crystal  system  functional  remark  avg. bond length (stretching bonds) [Å]
β-Si3N4(0001) with 6.0 NH2 and 6.0 NH per nm²  band of the symmetric N-H stretch of weakly hydrogen-bonded NH2 bonded to Si (2 modes per cell) at the reacting site after the step N-H* + Mo(NtBu)2(NMe2)2 → N-Mo(NtBu)2(NMe2)* + HNMe2, 1.5 nm² cell  rev-vdW-DF2  the product may have lower forms  1.023